First-principles data

At the r²SCAN level, 3.65 Å phase (MgSi(OH)6) (No. 4) shows a calculated bandgap of 6.49 eV.
At the r2SCAN+U level, FePO4 (P63) shows a calculated bandgap of 3.15 eV.